Calculated properties

Compound & Symmetry & Functional & Result \\
\hline
SrYPuO6 & P-31c & r²SCAN+U & Pu spin moment magnitude (with SOC) 1.12 μ_B; spin contribution to the total magnetic moment with SOC 0.96 μB per formula unit \\
LiAg2NpSe4 & P2/m & r2SCAN & Np spin moment magnitude (with SOC) 2.74 μ_B; Se spin moment magnitude (with SOC) 0.14 μ_B; spin contribution to the total magnetic moment with SOC 2.16 μB per formula unit \\
Cs3NaHg2F9 & P-3m1 & r2SCAN & Hg spin moment magnitude (with SOC) 0.17 μ_B; spin contribution to the total magnetic moment with SOC 0.97 μB per formula unit \\
Nb2Fe3Pt & P63/mmc & r2SCAN & Fe spin moment magnitude (with SOC) 2.73 μ_B \\
Pd2PtAu2 & R-3m & r2SCAN & Pd spin moment magnitude (with SOC) 0.11 μ_B; Pt spin moment magnitude (with SOC) 0.14 μ_B \\
Tl2Ni(SeO3)2 & C2/m & r²SCAN+U+rVV10 & Ni spin moment magnitude (with SOC) 1.66 μ_B \\
TlNi3O6 & C2/m & r²SCAN+U & Ni spin moment magnitude (with SOC) 0.98 μ_B; spin contribution to the total magnetic moment with SOC 3.00 μB per formula unit \\
AgBiCuF6 & C2/c & r2SCAN & Cu spin moment magnitude (with SOC) 0.75 μ_B \\